Calculated properties

Crystal & Symmetry & Case & Method & Remark & Result & measured \\
\hline
TaWSe4 (tantalum tungsten selenide) & C2/m, No. 12 & - & optB88-vdW & - & calculated bandgap 0.00 eV & - \\
Hf4SSe7 & P3m1 & - & rev-vdW-DF2 & - & atomic volume 24.8 Å³/atom & - \\
CO4Si & P21, No. 4 & - & DFT-r2SCAN & - & shortest center-to-vertex distance in the C coordination polyhedron 1.366 Å; longest center-to-vertex distance in the C coordination polyhedron 1.391 Å & - \\
Hf4ZrSe10 & - & sheet & HSEsol & - & ionization potential (IP) 6.17 eV & - \\
BaCu2S2 (barium copper sulfide) & I4/mmm, No. 139 & +2% uniaxial strain along [100] & GW (G0W0 from PBE) & - & calculated bandgap 0.82 eV & unstrained BaCu2S2 (α, Pnma): band gap = 2.3 eV \\
SnTe2 (tin telluride) & Fd-3m, No. 227 & - & DFT-r2SCAN & - & electronic density of states near the Fermi level (within about 0.4 eV) 0.555 states/eV per atom & - \\
Ir2NiSi6 (iridium nickel silicide) & P-3m1, No. 164 & - & PET-OMat-S (machine-learned potential) & - & compression modulus 165 GPa & - \\
GeSSb2Te3 & - & sheet, +3% uniaxial strain in its plane, at right angles to a shortest lattice vector, other dimensions held & DFT-r2SCAN & doubtful & E_vac − E_CBM 4.74 eV & - \\
NbMoO5 (niobium molybdenum oxide) & Amm2, No. 38 & -1.2% biaxial strain in the (001) plane & DFT-PBEsol & - & longest center-to-vertex distance in the Nb coordination polyhedron 2.008 Å; strain component in the direction normal to (001) 1.408 % & - \\
HfIrSi2 & Pmma & - & PET-OMat-S (machine-learned potential) & without LO-TO splitting & highest phonon wavenumber at q = 0 (without LO–TO splitting) 400 cm-1 & - \\
BeCo3O4 (beryllium cobalt oxide) & I-42m, No. 121 & - & DFT-PBEsol & not the ground state; doubtful & magnetic moment per atom 0.86 μ_B/atom & - \\
rutile MgF2 & P42/mnm & +1.6% uniaxial strain along [110] & GW (G0W0 from PBE) & - & calculated Eg^dir 11.05 eV & unstrained MgF2 (P42/mnm): optical gap = 11.8 eV (single crystal, approximate one-photon absorption edge) \\
Ge2N2O & Cmc21, No. 36 & - & DFT-PBE & - & harmonic average of the effective mass of holes over crystal directions 1.496 m_e & - \\
intermetallic Mn2NiAuPb2 & R3m, No. 160 & - & PET-OMat-S (machine-learned potential) & - & compression modulus 74 GPa & - \\
I3Si & C2/m, No. 12 & on the lattice of SiBr3 & HSE06@PBE & - & calculated bandgap 3.03 eV & - \\
MgCdHg2Te4 (magnesium cadmium mercury telluride) & Pmm2, No. 25 & +1.5% uniaxial strain along [001], other dimensions held & DFT-r2SCAN & - & E(ε) − E(0) 1.117 meV/atom; σ (uniaxial, tension positive) 0.733 GPa & - \\
intermetallic Na3Au & Fm-3m, No. 225 & - & PET-OMat-S (machine-learned potential) & without LO-TO splitting & highest phonon wavenumber at q = 0 (without LO–TO splitting) 158 cm-1 & - \\
Al4SSe3 & P-6m2, No. 187 & - & HSE06@PBE & - & calculated bandgap 1.87 eV & - \\
ZrSiO4 & Cmmm & - & DFT-PBEsol & - & low-frequency dielectric constant 27.9 & ZrSiO4 (zircon, I41/amd): static permittivity = 12 (293 K) \\
GeSb2Te4 & I-4m2 & - & DFT-PBEsol & - & atomic volume 30.7 Å³/atom & - \\
MoO5P & P4/n, No. 85 & - & DFT-r2SCAN & - & calculated bandgap 1.02 eV & - \\
alpha-Sr3P2O8 & R-3m & -1% uniaxial strain along [11-20] & DFT-r2SCAN & - & average lateral strain 0.280 % & - \\
lithium niobite (LiNbO2) & - & +1% biaxial strain in the (0001) plane & DFT-PBE & - & softest optical mode frequency at q = 0 (negative if unstable) 63.35 cm-1; average electronic part of the relative permittivity 8.783 & - \\
WVS4 (tungsten vanadium sulfide) & Cmmm, No. 65 & - & DFT-HSE06 & - & magnetic moment per atom 0.39 μ_B/atom & - \\
Hg3SeTe5Zn3 & P3m1, No. 156 & +0.5% biaxial strain in the (0001) plane & DFT-PBEsol & - & calculated bandgap 0.00 eV & - \\
HfZr2CN2 & P3m1 & +1.2% uniaxial strain along [0001] & PET-OMAD-S (machine-learned potential) & - & atomic volume 12.0 Å³/atom & - \\
wurtzite MgTe & P63mc & at 6 GPa & DFT-PBE & - & calculated Eg^dir 2.998 eV & MgTe (β, wurtzite, P63mc) at ambient pressure: band gap = 3.49 eV (direct) \\
WMo3Te8 (tungsten molybdenum telluride) & Imm2, No. 44 & -1% biaxial strain in the (010) plane & rev-vdW-DF2 & - & calculated Eg^dir 0.890 eV & - \\
W3O8 & Cmmm & +0.75% biaxial strain in the (001) plane & DFT-PBE & - & length of lattice vector a 6.592 Å; lattice constant b 10.37 Å; lattice parameter c 3.810 Å; mass density 8.669 g/cm³; nearest-neighbor distance averaged over all atoms 1.926 Å; shortest center-to-vertex distance in the W coordination polyhedron 1.905 Å & - \\
RuNi4Si10 (ruthenium nickel silicide) & R-3m, No. 166 & - & revPBE & - & atomic volume 14.1 Å³/atom & - \\
SrMn2O4 (strontium manganese oxide) & C2/c, No. 15 & - & PET-OMat-S (machine-learned potential) & - & compression modulus 99 GPa & - \\
GeSi7 & Pmm2, No. 25 & - & DFT (LDA) & - & softest optical mode frequency at q = 0 (negative if unstable) 108.8 cm-1 & - \\